| Compound | Symmetry | System | Method | Remark | Result |
|---|---|---|---|---|---|
| CH3N adsorbed on the Si-terminated Mo5Si3(110) surface | - | - | r2SCAN+rVV10//rev-vdW-DF2 | the same calculation in rev-vdW-DF2 missed its lab check | formation energy (against CH4(g), NH3(g) and H2(g)) -0.10 eV |
| Cl_S in freestanding 1L MoS2 (2H phase, biaxial strain ε = −2%) | - | - | HSE06 | such sites, shapes and spins missed their lab check | net spin moment (charge +1) 0.0 μB; distance from the Cl atom to its nearest neighbour, Mo (charge +1) 2.43 Å; Bader charge of the Cl atom (charge +1) -0.49 e; net spin moment (charge 0) 1 μB; distance from the Cl atom to its nearest neighbour, Mo (charge 0) 2.46 Å; Bader charge of the Cl atom (charge 0) -0.53 e |
| fragmentation of adsorbed Ta(CH3O)4 into Ta(CH3O)3 and CH3O adspecies on Al-terminated Al3Ta(110) | - | - | harmonic transition-state theory on RPBE//rev-vdW-DF2 | - | log10 of the forward rate constant in s⁻¹ (200 °C) 7.6; log10 of the forward rate constant in s⁻¹ (300 °C) 8.8; log10 of the forward rate constant in s⁻¹ (400 °C) 9.6; log10 of the backward rate constant in s⁻¹ (300 °C, per site at unit coverages) 10.3 |
| acetic acid adsorbed on hydroxylated bixbyite In2O3(111), with 3.4 bridging OH per nm² | - | adsorbed as the whole molecule, 0.56 per square nanometre | r2SCAN+rVV10 | at best metastable, as a reacted form is lower in r2SCAN+rVV10 | deformation energy of the surface 1.02 eV; deformation energy of the adsorbate 2.19 eV; interaction energy of the deformed adsorbate and surface -4.32 eV; nonlocal dispersion term of the adsorption energy -0.37 eV |
| Si | Fd-3m, No. 227 | [221] tensile deformation with full transverse and shear relaxation | RPBE | the same calculation in r2SCAN missed its lab check | ideal tensile strength (first peak of the true stress) 19.1 GPa |
| NH3* + Cl* → NH2* + HCl* step on the (111) surface of Ir | - | - | RPBE//rev-vdW-DF2 | - | activation barrier from the separately adsorbed reactants 1.86 eV |
| bare amorphous Al2O3 | - | S atom (bonded to 2 H, and to Al of the surface; donating an H bond to O) of intact adsorbed H2S, coverage 0.90 per nm² | HSE06 ΔSCF on r2SCAN+rVV10 geometries | its lab check passed, but had no case like this; one small patch, and a learned potential made the glass; at best metastable, as a reacted form is lower | core-level S 2p3/2 binding energy (from the vacuum level of the adsorbate-free surface, calibrated to one measured line) 170.66 eV |
| amorphous SiO2 surface with an F coverage of 4.1 nm⁻² | - | ligand transfer F* + SiCl4 → Cl* + SiFCl3, which hands Cl to a top Si atom (originally bonded to 3 O and 1 F), periodic surface cell, 1.45 nm² in area | RPBE//r2SCAN+rVV10 | r2SCAN+rVV10 missed its lab check on barriers; one patch of a glass that a learned potential made | activation barrier (from the adsorbed state) 2.03 eV; transition-state energy (relative to the separated reactants) 2.43 eV; reverse barrier (from the adsorbed products) 0.72 eV; overall barrier (largest rise from any state to a later one, desorption included) 2.43 eV |